Computed values

[DFT-r2SCAN] Al (Fm-3m), vacancy-trapped sulfur, S coordinated by 9 Al: shortest sulfur-aluminum distance = 2.40 Å, S offset from the closest perfect-lattice Al position (a vacancy) = 0.67 Å